crystal; symmetry; case; method; remark; result
Sn2HfGeSi2N8; Cm; -; PBEsol; -; "a-axis length 10.30 Å; unit cell dimension b 6.069 Å; unit cell dimension c 5.998 Å; D_calc 7.068 g/cm^3; average distance from each atom to its closest neighbor 1.905 Å; cell angle beta (conventional cell) 124.6 °"
MgCdS2; R3m; +3% biaxial strain in the (10-10) plane; PBE; -; cell volume per atom 25.6 Å3/atom
PbZnSSe; P3m1; -; LDA; -; calculated E_g^dir 1.105 eV
Nb2CN; P4/mmm; -; SCAN; -; cell volume per atom 11.2 Å3/atom
MoSSe; P-6m2; uniaxial ε_[11-20] = +3%, ε_⊥ = 0; LDA; -; electron band mass 0.60 mₑ
Zn2SSe; P-4m2; -; PBE+D3; doubtful; structural energy difference relative to the P3m1 form -28.53 meV/atom
MnCu2Al Heusler alloy; Fm-3m; -; PET-OMat-S (machine-learned potential); -; minimum optical phonon frequency ω_min at the Γ point (imaginary modes negative) 148.2 cm-1
MnRu; Amm2; -; PBEsol; -; cell volume per atom 12.0 Å3/atom
Hf3N2O3; Cmcm; -; r2SCAN; -; "a-axis length 4.022 Å; unit cell dimension b 10.46 Å; unit cell dimension c 10.49 Å; D_calc 9.206 g/cm^3; average distance from each atom to its closest neighbor 2.079 Å; min. O–1NN distance 2.056 Å"
B2 CoAl; -; -; PBE; -; cell volume per atom 11.6 Å3/atom
LiMoSe2; R-3m; -; LDA; -; "average DOS within approximately ±0.2 eV of the Fermi level 0.777 states/eV per atom; ⟨v_F⟩ 3.128 10⁵ m/s"
ScCu2GaO4; P-3m1; +3% biaxial strain in the (0001) plane; r2SCAN; -; electron band mass 0.49 mₑ